DFT results

Compound & Case & Theory & Remark & Lowest hopping barrier (single jump) [eV] & Solution energy at the easiest hop's saddle against bulk K [eV] \\
\hline
amorphous Hf₄₁Si₁₁N₄₈ with one added K atom & relaxed from the largest voids, mean over sites & DFT-r2SCAN & this method missed its lab check; a learned potential made the glass; other atoms move most in some hops; single hops understate the barrier to diffusion & 1.07 & 2.65 \\